RPBE predicts that Mn substituting for Al at the Σ3 (111)[1-10] symmetric tilt grain boundary in CsCl-type IrAl (one solute atom per 0.62 nm²) (remark: not checked against measurements) has a minimum segregation energy over all sites, relative to a substitutional site in bulk IrAl (negative if bound) of -0.03 eV.